Simulation summary

FrZnCmTe3 [Cmcm, No. 63] by r²SCAN+rVV10 shifted to the HSE06 gap => long-wavelength limit of the optical refractive index n∞ 2.56, high-frequency relative permittivity 6.55, refractive index n (λ = 589 nm) 2.86, long-wavelength Δn 0.171, birefringence value (Δn) at λ = 589 nm 0.279, lowest photon energy with direct absorption coefficient α_dir ≥ 1 μm⁻¹ 2.43 eV
Li8TiO6 [P63cm, No. 185] by r²SCAN shifted to the HSE06 gap => long-wavelength limit of the optical refractive index n∞ 1.70, high-frequency relative permittivity 2.90, refractive index n (λ = 589 nm) 1.73, long-wavelength Δn 0.004, birefringence value (Δn) at λ = 589 nm 0.004, Abbe number Vd 43
Na5USe5 [C2/m, No. 12] by r²SCAN+rVV10 shifted to the HSE06 gap => long-wavelength limit of the optical refractive index n∞ 2.29, high-frequency relative permittivity 5.23, refractive index n (λ = 589 nm) 2.87, long-wavelength Δn 0.032, birefringence value (Δn) at λ = 589 nm 0.368, lowest photon energy with direct absorption coefficient α_dir ≥ 1 μm⁻¹ 2.12 eV
Sr5Ga2As6 [Pbam, No. 55] by r²SCAN+rVV10 shifted to the HSE06 gap => long-wavelength limit of the optical refractive index n∞ 3.15, high-frequency relative permittivity 9.94, refractive index n (λ = 589 nm) 3.74, long-wavelength Δn 0.228, birefringence value (Δn) at λ = 589 nm 0.439, lowest photon energy with direct absorption coefficient α_dir ≥ 1 μm⁻¹ 1.21 eV
Rb3Bi2Br3Cl6 [P321, No. 150] by r²SCAN shifted to the HSE06 gap with spin–orbit coupling => long-wavelength limit of the optical refractive index n∞ 1.97, high-frequency relative permittivity 3.88, refractive index n (λ = 589 nm) 2.12, long-wavelength Δn 0.030, birefringence value (Δn) at λ = 589 nm 0.042, lowest photon energy with direct absorption coefficient α_dir ≥ 1 μm⁻¹ 2.73 eV
VOF [P21/c, No. 14] by r²SCAN+U shifted to the HSE06 gap => long-wavelength limit of the optical refractive index n∞ 2.13, high-frequency relative permittivity 4.53, refractive index n (λ = 589 nm) 2.39, long-wavelength Δn 0.241, birefringence value (Δn) at λ = 589 nm 0.501, lowest photon energy with direct absorption coefficient α_dir ≥ 1 μm⁻¹ 2.52 eV
OsC4O4Cl2 [C2/c, No. 15] by r²SCAN+rVV10 shifted to the HSE06 gap => long-wavelength limit of the optical refractive index n∞ 1.87, high-frequency relative permittivity 3.50, refractive index n (λ = 589 nm) 1.92, long-wavelength Δn 0.038, birefringence value (Δn) at λ = 589 nm 0.046, Abbe number Vd 25
C6H7NO5 [P-1, No. 2] by r²SCAN+rVV10 shifted to the HSE06 gap => long-wavelength limit of the optical refractive index n∞ 1.71, high-frequency relative permittivity 2.91, refractive index n (λ = 589 nm) 1.74, long-wavelength Δn 0.445, birefringence value (Δn) at λ = 589 nm 0.506, Abbe number Vd 24